Simulation summary

crystal, space group, case, theory, remark, result
Y2LuScO6, P21/c, -, SevenNet-l3i5+D3(BJ) (machine-learned potential), -, bulk modulus B 161 GPa
Ru2CuAl3 (100) surface, P4/nmm, 8.5 Å slab, LDA, doubtful: it includes the strain energy of another functional's geometry, surface energy γ 2.29 J/m^2